* rhombohedral Cs4SnGeCl12 (space group R-3m, No. 166): PET-OMat-S (machine-learned potential) elastic constant C44 4.20 GPa, Poisson's ratio (Hill average) 0.280, longitudinal speed of sound in a polycrystal 2.190 km/s, transverse speed of sound in a polycrystal 1.211 km/s, elastic Debye temperature 124.3 K
* Zn2PI (space group P3m1): MACE-MPA-0+D3(BJ) (machine-learned potential) elastic constant C44 2.08 GPa, Poisson's ratio (Hill average) 0.388, longitudinal speed of sound in a polycrystal 3.323 km/s, transverse speed of sound in a polycrystal 1.422 km/s, elastic Debye temperature 162.9 K
* trigonal ordered Si0.5Ge0.5 (space group P-3m1, No. 164): PET-OMAD-S (machine-learned potential) elastic constant C44 39.11 GPa
* trigonal InGaAlAs3 (space group P3m1, No. 156): SevenNet-l3i5 (machine-learned potential) elastic constant C44 24.02 GPa
* Au: PBE elastic constant C44 26.57 GPa, Poisson's ratio (Hill average) 0.436, longitudinal speed of sound in a polycrystal 3.010 km/s, transverse speed of sound in a polycrystal 1.011 km/s, elastic Debye temperature 130.8 K [experiment: C44 = 42 GPa (fcc), Poisson's ratio = 0.42 (hard drawn), longitudinal speed of sound = 3.24 km/s (approximate), transverse speed of sound = 1.18 km/s, Debye temperature = 165 K (fcc)]
* cubic KPbCl3: LDA elastic constant C44 2.65 GPa, Poisson's ratio (Hill average) 0.355, longitudinal speed of sound in a polycrystal 3.391 km/s, transverse speed of sound in a polycrystal 1.607 km/s, elastic Debye temperature 167.7 K
* hexagonal Ru2Co3Ag5 (space group P-6m2, No. 187): SevenNet-0 (machine-learned potential) elastic constant C44 20.94 GPa, Poisson's ratio (Hill average) 0.371, longitudinal speed of sound in a polycrystal 4.266 km/s, transverse speed of sound in a polycrystal 1.929 km/s, elastic Debye temperature 261.6 K
* trigonal ordered HgS0.5Se0.5 (space group P3m1, No. 156): Stillinger-Weber (force field) elastic constant C44 19.19 GPa, Poisson's ratio (Hill average) 0.340, longitudinal speed of sound in a polycrystal 3.313 km/s, transverse speed of sound in a polycrystal 1.631 km/s, elastic Debye temperature 182.8 K
* Mg4SeTe3 (space group P-4m2): MACE-MPA-0 (machine-learned potential) elastic constant C44 18.18 GPa, Poisson's ratio (Hill average) 0.346, longitudinal speed of sound in a polycrystal 3.990 km/s, transverse speed of sound in a polycrystal 1.934 km/s, elastic Debye temperature 203.2 K
* trigonal Co3Cu4Al (space group P3m1, No. 156): SevenNet-0 (machine-learned potential) elastic constant C44 31.86 GPa
* tetragonal Pb4SeSTe2 (space group P4/mmm, No. 123): PET-OMAD-S (machine-learned potential) elastic constant C44 9.38 GPa, Poisson's ratio (Hill average) 0.296
* tetragonal Ca2ZrHfO6 (space group P4/mmm, No. 123): SevenNet-l3i5 (machine-learned potential) elastic constant C44 62.12 GPa, Poisson's ratio (Hill average) 0.277, longitudinal speed of sound in a polycrystal 7.268 km/s, transverse speed of sound in a polycrystal 4.036 km/s, elastic Debye temperature 553.7 K
* rhombohedral Al3InGaN5 (space group R3m, No. 160): SevenNet-l3i5 (machine-learned potential) elastic constant C44 92.56 GPa, Poisson's ratio (Hill average) 0.303, longitudinal speed of sound in a polycrystal 8.136 km/s, transverse speed of sound in a polycrystal 4.321 km/s, elastic Debye temperature 676.5 K
* trigonal In2GaP3 (space group P3m1, No. 156): GFN1-xTB (tight binding) elastic constant C44 26.46 GPa, Poisson's ratio (Hill average) 0.315, Vickers hardness (empirical estimate) 4.469 GPa, longitudinal speed of sound in a polycrystal 5.012 km/s, transverse speed of sound in a polycrystal 2.604 km/s, elastic Debye temperature 297.2 K
* Pt: r²SCAN elastic constant C44 61.56 GPa [experiment: C44 = 76.5 GPa (fcc)]
* trigonal ordered BiTe0.5Se0.5 (space group P3m1, No. 156): MACE-MPA-0+D3(BJ) (machine-learned potential) elastic constant C44 26.61 GPa
* rhombohedral ScRuFe2O6 (space group R3, No. 146): SevenNet-l3i5 (machine-learned potential) elastic constant C44 47.01 GPa
* tetragonal Sc6GaC2Bi (space group P4/mmm, No. 123): PET-MAD-S 1.6 (machine-learned potential) elastic constant C44 64.36 GPa
* tetragonal YAg2GaH8 (space group I-4, No. 82): PET-MAD-S 1.6 (machine-learned potential) elastic constant C44 17.03 GPa, Poisson's ratio (Hill average) 0.354, longitudinal speed of sound in a polycrystal 3.786 km/s, transverse speed of sound in a polycrystal 1.799 km/s, elastic Debye temperature 274.8 K
* rhombohedral MgPbPAs (space group R3m, No. 160): PET-MAD-S 1.6 (machine-learned potential) elastic constant C44 18.34 GPa, Poisson's ratio (Hill average) 0.320, longitudinal speed of sound in a polycrystal 3.819 km/s, transverse speed of sound in a polycrystal 1.965 km/s, elastic Debye temperature 215.9 K
* tetragonal Na2NiO2 (space group I4/mmm, No. 139): PBEsol (remark: not the ground state) elastic constant C44 21.04 GPa, largest spin moment on one atom 1.234 μB, Poisson's ratio (Hill average) 0.260, longitudinal speed of sound in a polycrystal 4.966 km/s, transverse speed of sound in a polycrystal 2.829 km/s, elastic Debye temperature 389.3 K
* B2TaNbO8 (space group I-4m2): MACE-MPA-0 (machine-learned potential) elastic constant C44 140.1 GPa, Poisson's ratio (Hill average) 0.261, longitudinal speed of sound in a polycrystal 8.077 km/s, transverse speed of sound in a polycrystal 4.596 km/s, elastic Debye temperature 727.6 K
* YB2 (space group P6/mmm), on the lattice of ScB2: PET-OMAD-S (machine-learned potential) elastic constant C44 272.9 GPa, Poisson's ratio (Hill average) 0.214, longitudinal speed of sound in a polycrystal 9.211 km/s, transverse speed of sound in a polycrystal 5.555 km/s, elastic Debye temperature 853.7 K
* rock-salt VC (space group Fm-3m, No. 225): PBE elastic constant C44 196.6 GPa, Poisson's ratio (Hill average) 0.213, longitudinal speed of sound in a polycrystal 10.15 km/s, transverse speed of sound in a polycrystal 6.129 km/s, elastic Debye temperature 971.4 K [experiment: Poisson's ratio = 0.22 (cubic)]
* Sn3GeSi (space group R3m): PET-OMat-S (machine-learned potential) elastic constant C44 24.30 GPa
* rhombohedral BiSbSe2Te (space group R3m, No. 160): SevenNet-l3i5+D3(BJ) (machine-learned potential) elastic constant C44 22.77 GPa
* tetragonal PdCoSi2 (space group P4/mmm, No. 123): MACE-MPA-0 (machine-learned potential) (remark: doubtful: it relaxed to a cell whose proportions differ from the given one's by over 8%) elastic constant C44 1.85 GPa, Poisson's ratio (Hill average) 0.460
* ZrCuPb (space group P63/mmc): PET-OMat-S (machine-learned potential) elastic constant C44 62.48 GPa, Poisson's ratio (Hill average) 0.290, longitudinal speed of sound in a polycrystal 3.952 km/s, transverse speed of sound in a polycrystal 2.148 km/s, elastic Debye temperature 263.7 K
* rhombohedral BiVO3 (space group R3m, No. 160): MACE-MPA-0 (machine-learned potential) elastic constant C44 24.37 GPa
* alpha-WO3 (space group P4/nmm, No. 129): PET-MAD-S 1.6 (machine-learned potential) elastic constant C44 53.32 GPa
* rhombohedral ordered Sn0.5Ge0.25Si0.25 (space group R3m, No. 160): PET-OMAD-S (machine-learned potential) elastic constant C44 17.70 GPa, Poisson's ratio (Hill average) 0.332, Vickers hardness (empirical estimate) 2.859 GPa, longitudinal speed of sound in a polycrystal 3.850 km/s, transverse speed of sound in a polycrystal 1.930 km/s, elastic Debye temperature 213.2 K
* Zr5CN4 (space group R-3m): PET-MAD-S 1.6 (machine-learned potential) elastic constant C44 168.7 GPa, Poisson's ratio (Hill average) 0.228, longitudinal speed of sound in a polycrystal 7.566 km/s, transverse speed of sound in a polycrystal 4.493 km/s, elastic Debye temperature 640.8 K